Q: What does r2SCAN give for an O atom (bonded to 1 In, 1 Ga and 1 Zn; 2.70 Å from the defect) at an O vacancy holding one H (charge -1; as H on metal; the missing O was bonded to 2 In and 2 Ga; nearest metals Ga at 2.0 Å, In at 2.1 Å, In at 2.2 Å, Ga at 2.2 Å and In at 3.5 Å) in In-Ga-Zn oxide (amorphous, 3:2:1 metal atomic ratio) (remark: such values missed their lab check; a learned potential made the glass; metals trap two of the electrons, and in HSE06 such forms are almost never as stable as charge +1)?
A: The ¹⁷O NMR quadrupolar coupling parameter C_Q is 4.04 MHz and the electric-field-gradient (EFG) asymmetry η is 0.78.